{"compound": "Ti₂V₂C₃", "space_group": "#160", "method": "PBEsol", "N(E) within ~0.2 eV of EF [states/eV per atom]": 0.489}
{"compound": "Au₅Bi", "space_group": "#10", "method": "WC", "N(E) within ~0.2 eV of EF [states/eV per atom]": 0.325}
{"compound": "TiPdSi₂", "space_group": "#123", "system": "+2% equibiaxial strain in (001), other strain components zero", "method": "PBEsol", "N(E) within ~0.2 eV of EF [states/eV per atom]": 0.504, "average vF [10⁵ m/s]": 4.239, "strain energy [meV per atom]": 12.14, "mean in-plane stress σ∥ (positive = tensile) [GPa]": 6.590}
{"compound": "Mo₂Ga₂C", "space_group": "#194", "method": "optPBE-vdW", "N(E) within ~0.2 eV of EF [states/eV per atom]": 0.439}